{"formula": "gas-phase reaction GaCl → Ga + Cl", "xc": "a collision-limit estimate on CCSD(T)//PBE0-D3(BJ)", "remark": "not checked against measurements", "log10 of the upper limit to the high-pressure-limit rate constant (s⁻¹) at 200 °C": -35.3, "log10 of the upper limit to the high-pressure-limit rate constant (s⁻¹) at 300 °C": -26.5, "log10 of the upper limit to the high-pressure-limit rate constant (s⁻¹) at 400 °C": -20.3}
{"formula": "gas-phase reaction WCl3 → WCl2 + Cl", "xc": "a collision-limit estimate on CCSD(T)//PBE0-D3(BJ)", "remark": "not checked against measurements; a ground state's spin is unsure", "log10 of the upper limit to the high-pressure-limit rate constant (s⁻¹) at 200 °C": -29.5, "log10 of the upper limit to the high-pressure-limit rate constant (s⁻¹) at 300 °C": -21.4, "log10 of the upper limit to the high-pressure-limit rate constant (s⁻¹) at 400 °C": -15.7}
{"formula": "gas-phase reaction AlH2(CF3) → AlH(CF3) + H", "xc": "a collision-limit estimate on CCSD(T)//PBE0-D3(BJ)", "remark": "not checked against measurements", "log10 of the upper limit to the high-pressure-limit rate constant (s⁻¹) at 200 °C": -22.8, "log10 of the upper limit to the high-pressure-limit rate constant (s⁻¹) at 300 °C": -15.9, "log10 of the upper limit to the high-pressure-limit rate constant (s⁻¹) at 400 °C": -11.1}
{"formula": "gas-phase reaction ZrCl3(OEt) → ZrCl3 + OEt", "xc": "a collision-limit estimate on r2SCAN-D4//PBE0-D3(BJ)", "remark": "not checked against measurements", "log10 of the upper limit to the high-pressure-limit rate constant (s⁻¹) at 200 °C": -32.6, "log10 of the upper limit to the high-pressure-limit rate constant (s⁻¹) at 300 °C": -23.6, "log10 of the upper limit to the high-pressure-limit rate constant (s⁻¹) at 400 °C": -17.2}
{"formula": "gas-phase reaction HfFCl3 → HfFCl2 + Cl", "xc": "a collision-limit estimate on ωB97M(2)//PBE0-D3(BJ)", "remark": "not checked against measurements", "log10 of the upper limit to the high-pressure-limit rate constant (s⁻¹) at 200 °C": -38.4, "log10 of the upper limit to the high-pressure-limit rate constant (s⁻¹) at 300 °C": -28.7, "log10 of the upper limit to the high-pressure-limit rate constant (s⁻¹) at 400 °C": -21.9}
{"formula": "the gas-phase reaction [BH2(SMe)]2 → 2 BH2(SMe)", "xc": "a collision-limit estimate on ωB97M(2)//PBE0-D3(BJ)", "remark": "not checked against measurements", "log10 of the upper limit to the high-pressure-limit rate constant (s⁻¹) at 200 °C": 10.5, "log10 of the upper limit to the high-pressure-limit rate constant (s⁻¹) at 300 °C": 12.0, "log10 of the upper limit to the high-pressure-limit rate constant (s⁻¹) at 400 °C": 13.0}
{"formula": "gas-phase reaction HfCl3(Me-amd) → HfCl3 + Me-amd", "case": "Me-amd: N,N'-dimethylacetamidinato", "xc": "a collision-limit estimate on ωB97M-V//PBE0-D3(BJ)", "remark": "not checked against measurements; unsure, as CCSD(T) disagrees", "log10 of the upper limit to the high-pressure-limit rate constant (s⁻¹) at 200 °C": -35.5, "log10 of the upper limit to the high-pressure-limit rate constant (s⁻¹) at 300 °C": -26.0, "log10 of the upper limit to the high-pressure-limit rate constant (s⁻¹) at 400 °C": -19.4}
{"formula": "gas-phase reaction Mg(nPr)2 → Mg(nPr) + nPr", "xc": "a collision-limit estimate on PBE0-D3(BJ)", "remark": "not checked against measurements", "log10 of the upper limit to the high-pressure-limit rate constant (s⁻¹) at 200 °C": -4.4, "log10 of the upper limit to the high-pressure-limit rate constant (s⁻¹) at 300 °C": -0.1, "log10 of the upper limit to the high-pressure-limit rate constant (s⁻¹) at 400 °C": 2.9}
{"formula": "gas-phase reaction [CuMe]2 → 2 CuMe", "xc": "a collision-limit estimate on PBE0-D3(BJ)", "remark": "not checked against measurements", "log10 of the upper limit to the high-pressure-limit rate constant (s⁻¹) at 200 °C": 4.1, "log10 of the upper limit to the high-pressure-limit rate constant (s⁻¹) at 300 °C": 6.1, "log10 of the upper limit to the high-pressure-limit rate constant (s⁻¹) at 400 °C": 7.5}
{"formula": "gas-phase reaction WF2Cl4 → WFCl4 + F", "xc": "a collision-limit estimate on PBE0-D3(BJ)", "remark": "not checked against measurements", "log10 of the upper limit to the high-pressure-limit rate constant (s⁻¹) at 200 °C": -23.0, "log10 of the upper limit to the high-pressure-limit rate constant (s⁻¹) at 300 °C": -15.8, "log10 of the upper limit to the high-pressure-limit rate constant (s⁻¹) at 400 °C": -10.8}
{"formula": "gas-phase reaction AsMe2(SMe) → AsMe2 + SMe", "xc": "a collision-limit estimate on PBE0-D3(BJ)", "remark": "not checked against measurements", "log10 of the upper limit to the high-pressure-limit rate constant (s⁻¹) at 200 °C": -9.8, "log10 of the upper limit to the high-pressure-limit rate constant (s⁻¹) at 300 °C": -4.9, "log10 of the upper limit to the high-pressure-limit rate constant (s⁻¹) at 400 °C": -1.5}
{"formula": "gas-phase reaction [InMe2(NH2)]2 → 2 InMe2(NH2)", "xc": "a collision-limit estimate on ωB97M-V//PBE0-D3(BJ)", "remark": "not checked against measurements", "log10 of the upper limit to the high-pressure-limit rate constant (s⁻¹) at 200 °C": -1.6, "log10 of the upper limit to the high-pressure-limit rate constant (s⁻¹) at 300 °C": 2.3, "log10 of the upper limit to the high-pressure-limit rate constant (s⁻¹) at 400 °C": 5.1}